scalar-relativistic PBE0 gives an isolated Al⁰–Mn⁰ atom pair (zero of energy at infinitely separated atoms, lowest electronic state obtained) (remark: not checked against measurements) an interaction energy at a separation of 0.45 Å of 908.0 eV, an interaction energy at a separation of 0.5 Å of 670.0 eV, an interaction energy at a separation of 0.6 Å of 392.3 eV, an interaction energy at a separation of 0.7 Å of 247.5 eV, an interaction energy at a separation of 0.8 Å of 158.8 eV and an interaction energy at a separation of 0.9 Å of 99.01 eV.